Bi2Cu2ScO4Te2 [I4/mmm] by r2SCAN+rVV10 → mean atomic volume 17 A^3/atom
BaIn2As2 [P21/m] by r2SCAN+rVV10 → conduction-band effective mass 0.20 m₀